First-principles data

## Au<sub>2</sub>Pt<sub>7</sub> [P-31m, No. 162], with the lattice vectors of Ru<sub>2</sub>Pt<sub>7</sub>
r2SCAN+SOC results
density of states within about 0.2 eV of the Fermi level: 1.110 states/eV per atom

## Zr5SSe9 [P3m1]
rVV10 results
remark: doubtful: the gap is so narrow that the bands may be inverted
mean electron mass: 0.49 electron masses

## La<sub>4</sub>SbS<sub>7</sub> [P-4m2, No. 115]
HSE results
density of states within about 0.4 eV of the Fermi level: 0.180 states/eV per atom

## Ti<sub>2</sub>Ta<sub>2</sub>N<sub>3</sub> [I4/mmm, No. 139]
GGA-PBEsol results
density of states within about 0.2 eV of the Fermi level: 0.491 states/eV per atom

## Zr<sub>5</sub>B<sub>4</sub> [R-3m, No. 166], with the lattice vectors of Zr<sub>5</sub>C<sub>4</sub>
r²SCAN results
density of states within about 0.2 eV of the Fermi level: 0.589 states/eV per atom

## GaAl<sub>4</sub>P<sub>4</sub>As [R3m, No. 160], +2.4% shear deformation between [0001] and [11-20]
PET-MAD-S 1.6 (machine-learned potential) results
energy relative to the unstrained cell: 1.471 meV/atom
shear stress: 0.959 GPa

## LaAuSeSO<sub>8</sub> [P3m1, No. 156]
HSE results
calculated smallest direct gap: 3.336 eV

## Zr2TiVS8 [P-3m1], at 2 GPa
LDA results
largest spin moment on one atom: 1.014 μB

## MnTaMoIr [F-43m, No. 216]
r²SCAN results
remark: doubtful
density of states within about 0.4 eV of the Fermi level: 0.626 states/eV per atom
spin polarisation near the Fermi level: 73.80 %
largest spin moment on one atom: 3.627 μB
orbital moment of the most magnetic element: 0.061 μB

## Zr<sub>3</sub>AlO [Cmcm, No. 63]
LDA results
density of states within about 0.2 eV of the Fermi level: 0.580 states/eV per atom

## β-MoGe<sub>2</sub> [I4/mmm, No. 139], under uniaxial strain of +3% in the [100] direction
MS2 results
density of states within about 0.2 eV of the Fermi level: 0.173 states/eV per atom
mean Fermi velocity: 3.704 10⁵ m/s

## SmNiRuGe<sub>2</sub> [I-4m2, No. 119]
r²SCAN results
volume: 17.5 Å³ per atom

## NbMo<sub>2</sub>S<sub>4</sub>Se<sub>2</sub> [P3m1, No. 156]
r2SCAN+D3(BJ) results
calculated band gap: 0.00 eV

## RbCuF<sub>6</sub> [R-3, No. 148]
HSE results
shear modulus (Hill average): 5.18 GPa
Young's modulus (Hill average): 13.56 GPa
elastic constant C11: 18.50 GPa
elastic constant C12: 6.63 GPa
elastic constant C13: 6.49 GPa
elastic constant C33: 32.94 GPa

## KLiZn<sub>3</sub>O<sub>4</sub> [Cm, No. 8], (001)-plane biaxial strain: +1.5%
r²SCAN results
calculated smallest direct gap: 2.171 eV

## Ca2ZrPbO6 [P21/c], on the lattice of Sr2ZrPbO6
r²SCAN results
median energy of the optical transitions: 6.976 eV

## Sc<sub>4</sub>GeSe<sub>3</sub> [P2/c, No. 13]
LDA results
remark: doubtful: it includes the strain energy of another functional's geometry
energy of formation: -1.61 eV per atom

## Mg<sub>3</sub>Al<sub>2</sub>O<sub>6</sub> [R3m, No. 160]
MACE-MPA-0 (machine-learned potential) results
remark: without LO-TO splitting
top optical phonon: 645 cm⁻¹

## thortveitite-type Sc<sub>2</sub>Ge<sub>2</sub>O<sub>7</sub> [C2/m, No. 12]
r²SCAN results
volume: 12.6 Å³ per atom

## Yb2NiPdSb2 [P-4m2]
GGA-PBEsol results
energy of formation: -0.79 eV per atom

## Sr2Ir [C2/m]
PET-OMAD-S (machine-learned potential) results
energy of formation: -0.08 eV per atom

## Hg<sub>2</sub>Zn<sub>2</sub>STe<sub>3</sub> [R3m, No. 160]
LDA results
volume: 28.1 Å³ per atom

## C5H5ClIAs [No. 11], at 3 GPa
rVV10 results
remark: doubtful: the cell isn't fully relaxed; without LO-TO splitting
top optical phonon: 3128 cm⁻¹

## Sc<sub>2</sub>GeS<sub>4</sub> [Fd-3m, No. 227]
GGA-PBEsol results
energy of formation: -1.43 eV per atom

## Ti<sub>2</sub>CoAl<sub>5</sub> [P4/mmm, No. 123]
r²SCAN results
density of states within about 0.2 eV of the Fermi level: 0.460 states/eV per atom
spin polarisation near the Fermi level: -29.82 %
largest spin moment on one atom: 1.439 μB

## UTcC<sub>2</sub> [Pnma, No. 62]
HSE results
calculated band gap: 0.00 eV

## HgZnSSe [P6<sub>3</sub>mc, No. 186]
BEEF-vdW results
energy of formation: -0.40 eV per atom

## Tl2WF6 [P-3m1], on the lattice of Tl2CrF6
AM05 results
calculated band gap: 0.00 eV

## VAu<sub>3</sub> [Pm-3m, No. 221]
HSE results
density of states within about 0.2 eV of the Fermi level: 0.353 states/eV per atom
spin polarisation near the Fermi level: 7.33 %
elastic constant C11: 163.6 GPa
elastic constant C12: 112.6 GPa
elastic constant C44: 40.56 GPa
largest spin moment on one atom: 2.739 μB

## Zr2Au4Mg3 [P-3m1]
r²SCAN results
energy of formation: -0.52 eV per atom

## Zr2TiCo2Si3 [Cmc21], +2% biaxial strain in the (001) plane, other dimensions held
PET-MAD-S 1.6 (machine-learned potential) results
energy relative to the unstrained cell: 12.46 meV/atom
mean in-plane stress, positive in tension: 6.484 GPa

## Ni2GeSi [P4/nmm]
mBEEF results
energy of formation: -0.33 eV per atom